DFT results

Within RPBE//rev-vdW-DF2, N(CH3)2 adsorbed on Ir(111) precovered with 9.7 F per nm² (1.03 nm² cell) (remark: the same calculation in rev-vdW-DF2 missed its lab check on clean surfaces) is found to have a formation energy taking CH4(g), NH3(g) and H2(g) as reference states of 1.90 eV and a change in adsorption energy relative to the clean surface (positive = weaker binding) of -0.66 eV. Within r²SCAN+rVV10, an originally pristine wurtzite-type ZnO(10-10) surface carrying 11.9 H adatoms per nm² (1.34 nm^2 surface supercell) is found to have a pre-modification mean Bader charge of surface Zn that becomes bonded to 1 added H of 1.24 e, a mean net atomic charge (Bader) after modification, surface Zn with 1 added H neighbours of 1.04 e, a mean Zn–O back-bond length before modification, for back bonds that stay intact, surface Zn bonded to 1 of the added H of 1.888 Å and a dbb(Zn–O), mean over intact back bonds, after modification, surface Zn bonded to 1 added H of 2.050 Å. AlCl(ads) on Al3Sc(111), mixed Al–Sc termination (cell cross-section 1.16 nm^2) was studied in optB88-vdW//rev-vdW-DF2 (remark: not checked against measurements; lies above a mixture of thinner and denser layers in rev-vdW-DF2), where its average chemisorption or physisorption energy per adsorbate at 8.6 per nm², negative if bound equals -1.91 eV. the gas-phase reaction GeH3(NCO) → GeH3 + NCO was studied in ωB97M(2)//PBE0-D3(BJ) (remark: not checked against measurements), where its bond dissociation enthalpy (BDE) at 298 K equals 412.6 kJ/mol. Within rev-vdW-DF2, the band of the rock of CH3 bonded to N (mixed with the antisymmetric deformation of CH3 bonded to N; the highest in wavenumber of 5 such; one mode per cell) at the reacting site after the step O-H* + SiMe2(NMe2)2 → O-SiMe(NMe2)2* + CH4 on hydroxylated (101) face of α-cristobalite SiO2 with 4.9 OH nm⁻² present as single silanols (supercell cross-section 1.6 nm²) (remark: not checked against measurements; the product may have lower forms) is found to have an IIR per cell (E ⊥ surface) of 16 km/mol. Within scalar-relativistic PBE0, an isolated system of one neutral magnesium atom and one neutral yttrium atom (most stable electronic state found, E = 0 for the dissociated atoms) (remark: not checked against measurements) is found to have an interaction potential at an internuclear distance of 1.1 Å of 68.77 eV, an interaction potential at an internuclear distance of 1.2 Å of 48.00 eV, an interaction potential at an internuclear distance of 1.3 Å of 33.42 eV, an interaction potential at an internuclear distance of 1.4 Å of 23.49 eV, an interaction potential at an internuclear distance of 1.5 Å of 16.78 eV and an interaction potential at an internuclear distance of 1.6 Å of 12.12 eV. InNTi2 MAX phase (geometry optimized at the r²SCAN level) was studied in LAK, where its average Fermi velocity equals 4.04 ×10⁵ m/s. Within CCSD(T)//ωB97X-D3(BJ), the gas-phase dissociation PO(OH)2 → P(OH)2 + O (remark: not checked against measurements) is found to have a 0 K bond dissociation energy of 5.39 eV.